DFT results

Bi16Ge3Si9O47(O2) in P1
functional: HSE06
calculated band gap in the presence of spin-orbit coupling: 4.49 eV
density: 6.66 g/cm^3
decomposition energy (negative if stable): 26 meV/atom

In16Ga15Si2P31 in P1
functional: r²SCANh
calculated band gap in the presence of spin-orbit coupling: 1.63 eV
density: 4.44 g/cm^3
decomposition energy (negative if stable): 41 meV/atom